Simulation summary

According to DFT (LDA), Ti3Co3Ge2Si (space group P-6) (+2% biaxial strain in the (0001) plane) has a calculated bandgap of 0.00 eV.
At the BLYP level, ZnCoTe2 (space group P-4m2, no. 115) (under biaxial strain of +3% in the (001) plane, other dimensions fixed) shows a largest local spin magnetic moment μ_spin of 1.930 Bohr magnetons.
In experiments on Al2S3 (wurtzite), the band gap is 4.1 eV (298 K). At the PBE+D3 level, Al2S3 (space group C2/m) shows a calculated bandgap of 1.61 eV.
According to DFT (LDA), alpha-SnO (space group P4/nmm) has a density of states N(E) averaged over approximately EF ± 0.4 eV of 0.055 states/eV per atom and a total energy referenced to form 1 of the Cmce (formerly Cmca) structure of -139.2 meV atom⁻¹.
At the PBEsol0 level, KNaSe (space group P4/nmm) shows a calculated bandgap of 3.61 eV.
At the DFT-PBE level, an isolated sheet of In2SeS shows a lattice parameter along the a axis of 4.036 Å, a lattice constant b of 11.16 Å, an avg. NN distance rNN of 2.602 Å and a thickness excluding van der Waals radii of 3.581 Å.
According to WC, Ba4CaO5 (space group I4/mmm) has an electron band mass of 0.50 m_e.
At the RPBE level, Zn2SeTe (space group P3m1, no. 156) shows an electron band mass of 0.08 m_e.